Calculated properties

We ran r2SCAN on hexagonal NiYSi (P-6m2) and found that its field gradient Vzz (Si) is 1.72 ×10²¹ V/m² and its field gradient's asymmetry (Si) is 0.00.
We ran r2SCAN on tetragonal RhNbBaAs₂ (I-4m2) and found that its mean Bader basin volume (Ba) is 26.8 Å³, its mean Bader basin volume (Nb) is 15.4 Å³, its mean Bader basin volume (Rh) is 20.7 Å³ and its mean Bader basin volume (As) is 25.7 Å³.
When Ca2Ag6P5 (I4/mmm) is calculated with r2SCAN, the nearest neighbours (P–P) is 2.20 Å, the nearest neighbours (Ag–P) is 2.62 Å and the nearest neighbours (Ca–P) is 3.15 Å.
When cubic SnCuRhMn (F-43m) is calculated with r2SCAN, the elastic constant (C11) is 156 GPa, the elastic constant (C12) is 143 GPa and the elastic constant (C44) is 80.2 GPa.
We ran r2SCAN on orthorhombic SnSc (Pnma) and found that its field gradient Vzz (Sc) is 0.25 ×10²¹ V/m², its field gradient's asymmetry (Sc) is 0.96, its quadrupole coupling size (Sc) is 1.34 MHz, its highest NQR line (Sc) is 0.258 MHz, its field gradient Vzz (Sn) is -11.8 ×10²¹ V/m² and its field gradient's asymmetry (Sn) is 0.43.
We ran r2SCAN on rhombohedral Cu₂RhMg₂ (R-3m) and found that its unscreened plasma energy of free electrons is 5.81 eV, its lowest plasmon is 13.00 eV, its plasmonic quality −ε1/ε2 at 633 nm is 0.76, its sunlight absorbed by an opaque piece is 34 %, its daylight through a 10 nm film is 32 % and its width of hyperbolic range is 0.00 eV.
When triclinic C₈H₆BrIN₂O₃ (P-1) is calculated with r2SCAN+rVV10, the mean Bader basin volume (C) is 9.3 Å³, the mean Bader basin volume (H) is 5.9 Å³, the mean Bader basin volume (O) is 16.4 Å³, the mean Bader basin volume (N) is 10.4 Å³, the mean Bader basin volume (I) is 41.5 Å³ and the mean Bader basin volume (Br) is 34.8 Å³.
When cubic ZnAu₆Ba₁₂ (Im-3) is calculated with r2SCAN, the sizes of spin moments (with spin-orbit coupling, Zn) is 0.53 μB and the net spin moment (with spin-orbit coupling) is 2.29 μB per formula unit.